First-principles data

monoclinic HfO₂ (space group P2₁/c), pair made of Ta incorporated on the Hf sublattice and C incorporated on the O sublattice (Ta(Hf)–C(O)), charge -2, spin 1/2, on the O site with 4 Hf at a mean 2.20 Å, about C1 symmetry, nucleus: Hf with 6 O at 2.08 to 2.30 Å and 1 C at 2.15 Å, 3.9 Å from the atom with the most spin / r²SCAN on HSE06 geometries (remark: hardly checked against measurements for such a metal; the isotropic part lacks core polarization) / A_iso(¹⁷⁷Hf) 9.86 MHz / ¹⁷⁷Hf anisotropic hyperfine parameter b (A∥ = a + 2b) 0.90 MHz